TiGeO4 in No. 65, Sb at the Ge position by r2SCAN with HSE06 band edges (remark: further charges may be stable) => number of unpaired electrons (q = +1) 0.00, number of unpaired electrons (q = 0) 1
CsNaTiO3 in No. 63, antisite Na on the Ti sublattice by r2SCAN with HSE06 band edges (remark: further charges may be stable) => number of unpaired electrons (q = 0) 1, number of unpaired electrons (q = -1) 0.00, number of unpaired electrons (q = -2) 1, number of unpaired electrons (q = -3) 0.00